Computed values

[r2SCAN] TaRu₃(0001) surface (P6̄m2, no. 187), Ru termination above Ta: work function Φ = 4.54 eV
[r2SCAN] YRhIr (Imma), (001) surface, ending in half a plane of Rh over Y: work function Φ = 3.67 eV
[r2SCAN] TiV15O24 (P1), (010) surface, ending in 2 O over 2 V, 2 O and TiV: work function Φ = 4.01 eV
[r2SCAN] NdNi₂In(100) surface (Pmma, no. 51), NdNiIn termination above Ni: work function Φ = 3.37 eV
[r2SCAN] CeFe₂Al₁₀(001) surface (Cmcm, no. 63), CeAl₄ termination above Al: work function Φ = 3.91 eV
[r2SCAN] SrRh₂B₂N(001) surface (I4/mmm, no. 139), SrN termination above B: work function Φ = 2.05 eV
[r2SCAN] Y₆PdZn₅(100) surface (Immm, no. 71), Y₆PdZn₅ termination above Y₆PdZn₅: work function Φ = 3.54 eV
[r2SCAN] MnInCr4S8 (F-43m), (100) surface, ending in Cr2S2 over 2 S: work function Φ = 5.70 eV
[r2SCAN] Cu3Al (P4/mmm), (110) surface, ending in half a plane of Cu over CuAl: work function Φ = 4.57 eV
[r2SCAN] ScTi₉N₉(010) surface (P1̄, no. 2), TiN termination above TiN, TiN, TiN and ScN: work function Φ = 3.52 eV
[r2SCAN] Y₂RhSi₂(201̄) surface (C2/m, no. 12), Y termination above YSi: work function Φ = 2.83 eV
[r2SCAN] Sc₆CN₂(001) surface (C2/m, no. 12), Sc termination above Sc and C: work function Φ = 3.50 eV
[r2SCAN+rVV10] dysprosium monoantimonide (DySb) (Fm3̄m, no. 225), (110) facet, half a layer of DySb termination above DySb: work function Φ = 4.21 eV
[r2SCAN] tetragonal LaPt₂Ge₂(101) surface, half a layer of La termination above PtGe: work function Φ = 3.10 eV
[r2SCAN] rutile palladium(IV) oxide(001) surface, half a layer of PdO₂ termination above PdO₂: work function Φ = 5.93 eV
[r2SCAN] DyMn₆Sn₆(101̄0) surface (P6/mmm, no. 191), DyMn₂Sn₂ termination above 2 Sn: work function Φ = 3.88 eV
[r2SCAN] CaSc₄Rh₅(101) surface (P4/mmm, no. 123), half a layer of CaRh termination above ScRh: work function Φ = 3.10 eV
[r2SCAN] CoIrZn₆(100) surface (Pmm2, no. 25), IrZn₃ termination above CoZn₃: work function Φ = 4.76 eV
[r2SCAN+rVV10] michenerite (BiPdTe), (110) facet, half a layer of Te termination above BiPd₂Te: work function Φ = 4.86 eV
[r2SCAN] Hf₃Ti₃NiSb₂(101̄0) surface (P6̄2m, no. 189), Hf termination above Sb: work function Φ = 4.05 eV
[r2SCAN] SrNi₂B₂(110) surface (Cmcm, no. 63), SrNi₂ termination above 2 B: work function Φ = 3.33 eV
[r2SCAN] Y₃Au(010) surface (Pnma, no. 62), Y termination above YAu: work function Φ = 2.83 eV
[r2SCAN] Ba₅Ga₅Sn(0001) surface (P6̄m2, no. 187), half a layer of Ba termination above BaSn: work function Φ = 2.00 eV
[r2SCAN] ZrNb3C4 (R-3m), (0001) surface, ending in half a plane of Nb over C, Nb, C and Zr: work function Φ = 3.14 eV
[r2SCAN] Sm₅Ir₂(001) surface (C2/c, no. 15), half a layer of Sm termination above Sm and SmIr: work function Φ = 2.70 eV
[r2SCAN] full-Heusler ScNi₂In(111) surface, Sc termination above Ni: work function Φ = 2.75 eV
[r2SCAN] Ca₂Au₃GaAl₄(100) surface (P4̄m2, no. 115), CaAuGaAl₂ termination above CaAu₂Al₂: work function Φ = 4.02 eV
[r2SCAN] Ba₂Ag₃AlSn₄(001) surface (P4̄m2, no. 115), half a layer of Ba termination above Sn: work function Φ = 2.41 eV
[r2SCAN] SnNbSe2 (P63/mmc), (10-11) surface, ending in Sn over Se: work function Φ = 4.33 eV
[r2SCAN] Fe2Al3Si3 (P21/c), (010) surface, ending in Al over Fe4Al4Si6: work function Φ = 4.53 eV
[r2SCAN+rVV10] Ag₂MnAlSe₄(101) surface (I4̄, no. 82), half a layer of Ag termination above Se and Mn: work function Φ = 5.65 eV
[r2SCAN] CuGe₂As₃(010) surface (Imm2, no. 44), GeAs termination above CuAs: work function Φ = 4.71 eV